DFT results

Within r2SCAN+rVV10 with independent particles and HSE06's gap, GaSn2Br5 in Pbcn is found to have a high-frequency dielectric constant ε_∞ in the independent-particle approximation of 5.97, a V-number of 9.7, a polarization anisotropy of the absorption onset of 0.20 eV, a maximum theoretical power conversion efficiency (PCE) of a solar absorber layer 500 nm thick of 2.6 % and an abs. coeff. (589 nm) of 0.00 per μm.
Within an independent-particle absorption spectrum (r2SCAN, shifted to HSE06's gap), NbOCl2 in No. 5 is found to have a high-frequency dielectric constant ε_∞ in the independent-particle approximation of 5.19, a long-wavelength birefringence in the independent-particle approximation of 0.496, an independent-particle refractive index in the long-wavelength limit of 2.28 and a theoretical blueshift of the optical absorption onset from the electronic band gap of 0.20 eV.
Within r2SCAN+rVV10 with independent particles and HSE06's gap, In2ScCl4F in No. 123 is found to have a high-frequency dielectric constant ε_∞ in the independent-particle approximation of 4.20, a polarization anisotropy of the absorption onset of 0.77 eV, a maximum theoretical power conversion efficiency (PCE) of a solar absorber layer 500 nm thick of 8.3 % and an abs. coeff. (589 nm) of 0.00 per μm.
Within r2SCAN with independent particles and HSE06's gap, Na2Lu2B2TeO10 in P21/c is found to have a high-frequency dielectric constant ε_∞ in the independent-particle approximation of 3.15, a V-number of 51.7, a polarization anisotropy of the absorption onset of 0.16 eV and an abs. coeff. (589 nm) of 0.00 per μm.
Within an independent-particle absorption spectrum (r2SCAN+rVV10, shifted to HSE06's gap), Be10P2Se7 in P3m1 is found to have a high-frequency dielectric constant ε_∞ in the independent-particle approximation of 6.35, a long-wavelength birefringence in the independent-particle approximation of 0.004, an independent-particle refractive index in the long-wavelength limit of 2.52, a polarization anisotropy of the absorption onset of 0.08 eV and a theoretical blueshift of the optical absorption onset from the electronic band gap of 1.21 eV.
BeCa2N2 in No. 139 was studied in an independent-particle absorption spectrum (r2SCAN, shifted to HSE06's gap), where its high-frequency dielectric constant ε_∞ in the independent-particle approximation equals 4.90, its polarization anisotropy of the absorption onset equals 0.41 eV and its theoretical blueshift of the optical absorption onset from the electronic band gap equals 0.97 eV.
Within r2SCAN+D4 with independent particles and HSE06's gap, Ti2HfSe2S4 in No. 8 (gap: HSE06, wavelength: 1350, thickness: 500) is found to have a high-frequency dielectric constant ε_∞ in the independent-particle approximation of 12.99.
Within r2SCAN+rVV10 with independent particles and HSE06's gap, WLuSe2Br3 in No. 143 is found to have a high-frequency dielectric constant ε_∞ in the independent-particle approximation of 6.32, a polarization anisotropy of the absorption onset of 1.40 eV, a maximum theoretical power conversion efficiency (PCE) of a solar absorber layer 500 nm thick of 25.6 % and an abs. coeff. (589 nm) of 6.15 per μm.